With r2SCAN+rVV10, we obtain for the reaction Si-CH3 + CH3OH → Si-OCH3 + CH4 of one molecule with one Si-CH3 bond in hydrogenated amorphous silicon carbide (a-SiC:H, 42 at.% H, Si₄₀C₄₄H₆₀ cell) (at one 1.85 Å bond picked for a low transition state, with the attacked Si bonded to 4 C, and the leaving C to 3 H and 1 Si at angles of 105°, 111° and 116° to the bond, in the product) (remark: the glass is a bond-switching model) a distance from the attacked Si to the molecule's O of 1.66 Å.